Calculated properties

compound	system	functional	remark	C 1s core-level binding energy (CLBE, from the surface's pre-adsorption vacuum level, aligned to one measured peak) [eV]
monoclinic HfO2(001) hydroxylated to 7.6 bridged OH groups/nm²	C atom (in C4HF6; bonded to 2 F and C) of reacted hexafluorobutadiene (turned into C4HF6 (with H from the slab, on Hf and O)), coverage = 0.95/nm2	r2SCAN ΔSCF on r2SCAN+rVV10 geometries	its lab check passed, but had no case like this; other products may be lower; less sure, as electrons probably drifted into a level that the hole pulls down	295.41